r2SCAN+rVV10 predicts that the (10-10) surface of Y3AsS2 in P-3m1 (6.8 Å film) has a density of states within about 0.2 eV of the Fermi level of 0.377 states/eV per atom. optPBE-vdW predicts that the (110) surface of Y2Cu2Ga in No. 65 (film thickness 11.6 Å) has a density of states within about 0.2 eV of the Fermi level of 0.705 states/eV per atom. BLYP predicts that the (110) surface of NbRuNiAl in No. 216 (film thickness 8.6 Å) has a density of states within about 0.2 eV of the Fermi level of 0.801 states/eV per atom. HSE06 gives a slab cut parallel to the (001) plane of LaIrGe2 (thickness ≈ 9 Å, Pt substituted for the outermost Ir) a density of states within about 0.2 eV of the Fermi level of 0.334 states/eV per atom. PBEsol predicts that the (100) surface of BaMgAg in No. 129 (film thickness 4.7 Å) has a density of states within about 0.2 eV of the Fermi level of 0.704 states/eV per atom. HSE06 gives the (110) surface of FePtCu2 in No. 99 (film thickness 9.5 Å) a density of states within about 0.2 eV of the Fermi level of 0.328 states/eV per atom, a spin polarisation near the Fermi level of -22.24 % and a largest spin moment on one atom of 3.482 μB. r2SCAN predicts that a slab cut parallel to the (110) plane of NiAl5 (thickness ≈ 8 Å, Cu substituted for the outermost Al) has a density of states within about 0.2 eV of the Fermi level of 0.400 states/eV per atom. vdW-DF-cx predicts that the (100) surface of LaRuIrGa2 in No. 119 (film thickness 4.4 Å) has a density of states within about 0.2 eV of the Fermi level of 0.732 states/eV per atom. HSE06 predicts that Mg5Sc4 in No. 139 has a density of states within about 0.2 eV of the Fermi level of 0.827 states/eV per atom. BEEF-vdW predicts that the (001) surface of SrN in C2/m (19.9 Å film) has a density of states within about 0.2 eV of the Fermi level of 0.630 states/eV per atom. optB88-vdW gives the (10-10) surface of Pd6Ge2Sb in No. 189 (film thickness 6.2 Å) a density of states within about 0.2 eV of the Fermi level of 0.324 states/eV per atom. PBEsol predicts that the (11-20) surface of Pt3Ni4 in No. 166 (film thickness 6.6 Å) has a density of states within about 0.2 eV of the Fermi level of 1.774 states/eV per atom, a spin polarisation near the Fermi level of -50.24 % and a largest spin moment on one atom of 0.840 μB.